Simulation summary

compound	case	functional	remark	mean static electronic polarisability [Å3]
gaseous SiH(OSiH3)	name: hydrido(siloxo)silicon	ωB97M-V without VV10//ωB97X-D3(BJ)	not checked against measurements	9.10
gaseous TiFCl	name: chlorofluorotitanium	ωB97M-V without VV10//ωB97X-D3(BJ)	not checked against measurements	8.91
gaseous SiH2(OEt)	name: ethoxodihydridosilicon	ωB97M-V without VV10//ωB97X-D3(BJ)	not checked against measurements	9.38
gaseous ReOF	name: fluorooxorhenium	ωB97M-V without VV10//ωB97X-D3(BJ)	not checked against measurements	6.99
gaseous ZrHF2	name: difluorohydridozirconium	ωB97M-V without VV10//ωB97X-D3(BJ)	not checked against measurements	7.59
gaseous ZrMe2	name: dimethylzirconium	ωB97M-V without VV10//ωB97X-D3(BJ)	not checked against measurements; a ground state's spin is unsure	16.7
gaseous ScMe2	name: dimethylscandium	ωB97M-V without VV10//ωB97X-D3(BJ)	not checked against measurements	17.0
gaseous HfEtCl	name: chloro(ethyl)hafnium	ωB97M-V without VV10//ωB97X-D3(BJ)	not checked against measurements; the spin-orbit correction may lower a closed shell slightly too much	16.1
gaseous SnMe(OH)	name: hydroxo(methyl)tin	ωB97M-V without VV10//ωB97X-D3(BJ)	not checked against measurements	9.43
gaseous SiMe2F2	name: difluorodimethylsilane	ωB97M-V without VV10//ωB97X-D3(BJ)	not checked against measurements	7.29
gaseous SnH3(NHtBu)	name: (tert-butylamido)trihydridotin	ωB97M-V without VV10//ωB97X-D3(BJ)	not checked against measurements	14.9
gaseous CrCl	name: chromium monochloride	ωB97M-V without VV10//ωB97X-D3(BJ)	not checked against measurements	8.72
gaseous SiMe3(CF3)	name: trimethyl(trifluoromethyl)silane	ωB97M-V without VV10//ωB97X-D3(BJ)	not checked against measurements	11.7
gaseous SnH(OMe)3	name: hydridotrimethoxotin	ωB97M-V without VV10//ωB97X-D3(BJ)	not checked against measurements	12.9
gaseous SnMe3(SiCl3)	name: trimethyl(trichlorosilyl)tin	ωB97M-V without VV10//ωB97X-D3(BJ)	not checked against measurements	21.8
gaseous IrOCl4	name: tetrachlorooxoiridium	ωB97M-V without VV10//ωB97X-D3(BJ)	not checked against measurements	16.1